First-principles data

formula	symmetry	method	remark	mixing enthalpy with respect to Pnma BaTeS$_{3}$ and Pnma BaSnS$_{3}$ [meV atom⁻¹]
Ba$_{4}$SnTe$_{3}$S$_{12}$	Pm, No. 6	HSEsol	doubtful: it includes the strain energy of another functional's geometry	37.28